Simulation summary

With r²SCAN, we obtain for Cu_Al at the Σ5 (210)[001] STGB in L1₂ Al₃Sc (one Al atom replaced by solute per 1.12 nm² of GB, 2.9 Å from the boundary plane) (remark: not checked against measurements) a segregation energy from a substitutional site in bulk Al3Sc (negative if bound) of -0.11 eV.